First-principles data

* Ti6Ru6AsP5 [P-62m], spin-orbit: if heavy: anisotropic Eliashberg theory in r2SCAN superconducting temperature by anisotropic Eliashberg theory in r2SCAN, with any correction for spin-orbit coupling 28.9 K
* CuRuSe4 [P21/c], spin-orbit: if heavy: anisotropic Eliashberg theory in r2SCAN superconducting temperature by anisotropic Eliashberg theory in r2SCAN, with any correction for spin-orbit coupling 0.0 K
* ScZrTc3Ru [P63mc], spin-orbit: if heavy: anisotropic Eliashberg theory in r2SCAN superconducting temperature by anisotropic Eliashberg theory in r2SCAN, with any correction for spin-orbit coupling 3.2 K
* CaInSi [P3m1], spin-orbit: if heavy: anisotropic Eliashberg theory in r2SCAN superconducting temperature by anisotropic Eliashberg theory in r2SCAN, with any correction for spin-orbit coupling 5.5 K
* CaAl4Ti5N10 [P3m1], spin-orbit: if heavy: anisotropic Eliashberg theory in r2SCAN superconducting temperature by anisotropic Eliashberg theory in r2SCAN, with any correction for spin-orbit coupling 18.7 K
* scandium monosulphide [P-6m2], spin-orbit: if heavy: anisotropic Eliashberg theory in r2SCAN superconducting temperature by anisotropic Eliashberg theory in r2SCAN, with any correction for spin-orbit coupling 2.4 K
* Zr6N5 [C2/m], spin-orbit: if heavy: anisotropic Eliashberg theory in r2SCAN superconducting temperature by anisotropic Eliashberg theory in r2SCAN, with any correction for spin-orbit coupling 6.7 K
* YB [R-3m]: anisotropic Eliashberg theory in r2SCAN superconducting temperature by anisotropic Eliashberg theory in r2SCAN, with any correction for spin-orbit coupling 6.0 K
* Mg3B4 [R-3m], spin-orbit: if heavy: anisotropic Eliashberg theory in r2SCAN superconducting temperature by anisotropic Eliashberg theory in r2SCAN, with any correction for spin-orbit coupling 31.0 K
* Mo2CH [R-3m], spin-orbit: if heavy: anisotropic Eliashberg theory in r2SCAN superconducting temperature by anisotropic Eliashberg theory in r2SCAN, with any correction for spin-orbit coupling 13.0 K
* ordered Zr0.75Ti0.25N [I4/mmm], spin-orbit: if heavy: anisotropic Eliashberg theory in r2SCAN superconducting temperature by anisotropic Eliashberg theory in r2SCAN, with any correction for spin-orbit coupling 17.1 K
* TiV2C3 [P21/m], spin-orbit: if heavy: anisotropic Eliashberg theory in r2SCAN superconducting temperature by anisotropic Eliashberg theory in r2SCAN, with any correction for spin-orbit coupling 8.5 K
* Ba4LaO5 [I4]: anisotropic Eliashberg theory in r2SCAN superconducting temperature by anisotropic Eliashberg theory in r2SCAN, with any correction for spin-orbit coupling 0.0 K
* NbBe2C2 [P-3m1], spin-orbit: if heavy: anisotropic Eliashberg theory in r2SCAN superconducting temperature by anisotropic Eliashberg theory in r2SCAN, with any correction for spin-orbit coupling 6.0 K
* Ti3NbN4 [I4/mmm], spin-orbit: if heavy: anisotropic Eliashberg theory in r2SCAN superconducting temperature by anisotropic Eliashberg theory in r2SCAN, with any correction for spin-orbit coupling 22.4 K
* Zr5Ti3Tc [R3], spin-orbit: if heavy: anisotropic Eliashberg theory in r2SCAN superconducting temperature by anisotropic Eliashberg theory in r2SCAN, with any correction for spin-orbit coupling 8.0 K